Simulation summary

Q: What does transition-state theory on HSE06-D3(BJ)//r2SCAN+rVV10 with a CCSD(T) cluster correction give for the etch step (*O)2SiF2 + CH2F2(g) → (*O)SiF3 + *OCH2F (CH2F2 breaking the Si-O back bond; once the site has reacted with 1 HF) on amorphous SiO2 with 4.1 OH per nm² (at the Si that starts bonded to F at 1.57, F at 1.58, O at 1.60 and O at 1.61 Å, whose 1.61 Å bond breaks, 1.45 nm² cell) (remark: r2SCAN+rVV10 missed its lab check on barriers; one patch of a glass that a learned potential made; one site of one small amorphous model; the surface is metastable, as it has a lower form)?
A: The log10 of the rate of crossing the barrier in s⁻¹ (from the gas at 1 Torr, per free site, 25 °C) is -36.0, the log10 of the rate of crossing the barrier in s⁻¹ (from the gas at 1 Torr, per free site, 250 °C) is -20.0, the log10 of the rate of crossing the barrier in s⁻¹ (from the gas at 1 Torr, per free site, 600 °C) is -11.3, the log10 of the rate constant of crossing the barrier in s⁻¹ (from the adsorbed state, 25 °C) is -32.2, the log10 of the rate constant of crossing the barrier in s⁻¹ (from the adsorbed state, 250 °C) is -13.5 and the log10 of the rate constant of crossing the barrier in s⁻¹ (from the adsorbed state, 600 °C) is -3.5.

Q: What does transition-state theory on r2SCAN+rVV10 give for the etch step (*Si)2(*SiH)SiF + H2O(g) → (*Si)2SiF(OH) + *SiH2 (H2O breaking the Si-Si dimer bond) on Si(100)-(2×1) surface with every surface dimer terminated by one H per atom (1.18 nm² cell) (remark: this method missed its lab check on barriers)?
A: The log10 of the rate of crossing the barrier in s⁻¹ (from the gas at 1 Torr, per free site, 25 °C) is -11.5, the log10 of the rate of crossing the barrier in s⁻¹ (from the gas at 1 Torr, per free site, 250 °C) is -5.6, the log10 of the rate of crossing the barrier in s⁻¹ (from the gas at 1 Torr, per free site, 600 °C) is -2.3, the log10 of the rate constant of crossing the barrier in s⁻¹ (from the adsorbed state, 25 °C) is -6.0 and the log10 of the rate constant of crossing the barrier in s⁻¹ (from the adsorbed state, 250 °C) is 1.5.